We ran DFT-r2SCAN on the Al_Y-Hf_Y complex in cubic yttrium oxide in Ia-3 (charge +1, on the Y site with 6 O at 2.25 to 2.33 Å and the Y site with 6 O at 2.28 Å) (remark: such values missed their lab check) and found that its initial-state shift in O 1s core-electron binding energy (ΔCEBE) from its perfect-crystal value, for a single atom 1.6 Å from the defect center is 0.11 eV, its initial-state shift in O 1s core-electron binding energy (ΔCEBE) from its perfect-crystal value, for a single atom 1.7 Å from the defect center is 0.00 eV, its initial-state O 1s BE shift vs. the perfect crystal (avg. of 2 atoms, 2.5 Å from defect center) is 0.49 eV, its initial-state shift in O 1s core-electron binding energy (ΔCEBE) from its perfect-crystal value, for a single atom 2.8 Å from the defect center is 0.46 eV, its initial-state shift in O 1s core-electron binding energy (ΔCEBE) from its perfect-crystal value, for a single atom 2.9 Å from the defect center is 0.49 eV and its initial-state shift in O 1s core-electron binding energy (ΔCEBE) from its perfect-crystal value, for a single atom 3.1 Å from the defect center is 0.41 eV.
When the Sc_Hf-Ti_Hf complex in HZO in Pc (polar orthorhombic phase, Hf and Zr in alternate (001) planes, charge -1) is calculated with DFT-r2SCAN (remark: such values missed their lab check), the initial-state shift in O 1s core-electron binding energy (ΔCEBE) from its perfect-crystal value, for a single atom 2.9 Å from the defect center is -0.28 eV, the initial-state shift in O 1s core-electron binding energy (ΔCEBE) from its perfect-crystal value, for a single atom 3.0 Å from the defect center is -0.28 eV, the initial-state shift in O 1s core-electron binding energy (ΔCEBE) from its perfect-crystal value, for a single atom 3.1 Å from the defect center is -0.04 eV, the initial-state shift in O 1s core-electron binding energy (ΔCEBE) from its perfect-crystal value, for a single atom 3.7 Å from the defect center is -0.09 eV, the initial-state shift in O 1s core-electron binding energy (ΔCEBE) from its perfect-crystal value, for a single atom 3.8 Å from the defect center is -0.32 eV and the initial-state shift in O 1s core-electron binding energy (ΔCEBE) from its perfect-crystal value, for a single atom 3.9 Å from the defect center is -0.13 eV.
When the Zr_Hf-Cu_i complex in baddeleyite-type hafnium oxide (charge +3) is calculated with DFT-r2SCAN (remark: such values missed their lab check), the initial-state shift in O 1s core-electron binding energy (ΔCEBE) from its perfect-crystal value, for a single atom 4.1 Å from the defect center is 0.76 eV.
We ran DFT-r2SCAN on C on Al's site next to Y on Al's site in alpha-Al2O3 in R-3c (charge +1) (remark: such values missed their lab check) and found that its initial-state shift in O 1s core-electron binding energy (ΔCEBE) from its perfect-crystal value, for a single atom 4.1 Å from the defect center is 0.53 eV.
When P on Si's site next to Y on Zr's site in ZrSiO4 in I41/amd (charge 0) is calculated with DFT-r2SCAN (remark: such values missed their lab check), the initial-state O 1s BE shift vs. the perfect crystal (avg. of 2 atoms, 4.6 Å from defect center) is 0.07 eV.
When the P_Si-Vac_Hf complex in zircon-type hafnium silicate (charge -1) is calculated with DFT-r2SCAN (remark: such values missed their lab check), the initial-state O 1s ΔBE referenced to the defect-free host (1 atom, distance to defect center 2.9 Å, algebraic maximum over 3 nonequivalent sites at that distance) is 0.30 eV, the initial-state shift in Si 2p core-electron binding energy (ΔCEBE) from its perfect-crystal value, for a single atom 2.9 Å from the defect center is -0.19 eV, the initial-state shift in O 1s core-electron binding energy (ΔCEBE) from its perfect-crystal value, for a single atom 3.0 Å from the defect center is -1.78 eV, the initial-state shift in O 1s core-electron binding energy (ΔCEBE) from its perfect-crystal value, for a single atom 3.2 Å from the defect center is 1.76 eV, the initial-state shift in Si 2p core-electron binding energy (ΔCEBE) from its perfect-crystal value, for a single atom 4.0 Å from the defect center is -0.82 eV and the initial-state shift in O 1s core-electron binding energy (ΔCEBE) from its perfect-crystal value, for a single atom 4.1 Å from the defect center is -1.15 eV.
When Li on Ga's site next to S on O's site in β-Ga2O3 in C2/m (charge 0, on the Ga site with 4 O at 1.84 to 1.87 Å and the O site with 3 Ga at 1.84 to 1.94 Å) is calculated with DFT-r2SCAN (remark: such values missed their lab check), the initial-state shift in O 1s core-electron binding energy (ΔCEBE) from its perfect-crystal value, for a single atom 1.3 Å from the defect center is 0.92 eV, the initial-state shift in O 1s core-electron binding energy (ΔCEBE) from its perfect-crystal value, for a single atom 2.0 Å from the defect center is -1.48 eV, the initial-state shift in O 1s core-electron binding energy (ΔCEBE) from its perfect-crystal value, for a single atom 2.1 Å from the defect center is -1.16 eV, the initial-state ΔEB(O 1s), defective minus perfect crystal, for a single atom 3.3 Å from the defect centre (lower signed value of 2 site types there) is -0.19 eV, the initial-state O 1s core-level binding energy shift relative to the pristine crystal for an atom 3.3 Å from the defect center (higher value of 2 inequivalent site types at that distance) is 0.19 eV and the initial-state shift in O 1s core-electron binding energy (ΔCEBE) from its perfect-crystal value, for a single atom 3.4 Å from the defect center is 0.15 eV.